DFT results

DD-RSH-CAM gives a substitutional Re impurity at the Al site in MgAl₂O₄ spinel (remark: spin-orbit coupling matters here, and is left out; less sure for a partly filled d or f shell; the host's gap may be too wide) an E(2+/3+) - E_VBM of 1.74 eV, an E_CBM - E(2+/3+) of 7.50 eV, an E(+/2+) - E_VBM of 2.69 eV, an E_CBM - E(+/2+) of 6.55 eV, an E(0/+) - E_VBM of 6.07 eV and an E_CBM - E(0/+) of 3.16 eV.